Formula, Space group, Case, Theory, Calculated Eg [eV]
Mg2GaVP4, I-4, +2% biaxial (100) strain at constant perpendicular cell length, HSE06 hybrid DFT, 0.72
Bi7Sb, R3m, +1% [0001] uniaxial strain, r2SCAN meta-GGA, 0.00
SnSi3O8, P2/m, P2/m ordering, HSE06@PBE, 5.10
Hf3Nb2Mo3N8, Pm, +1.5% uniaxial strain along [100], rVV10, 0.00